First-principles data

lepidocrocite (FeO(OH)) (Cmc21) (temp. 300 K) was studied in r2SCAN+U+rVV10, where its phonon frequency below which 50% of the heat is carried equals 76 cm^-1 and its phonon frequency below which 90% of the heat is carried equals 232 cm^-1.
Within r2SCAN meta-GGA, BaPtAsO6 (P312) is found to have a mean vibrational wavenumber of the Ba sublattice of 91 cm^-1, a mean vibrational wavenumber of the Pt sublattice of 192 cm^-1, a mean vibrational wavenumber of the As sublattice of 273 cm^-1 and a mean vibrational wavenumber of the O sublattice of 453 cm^-1.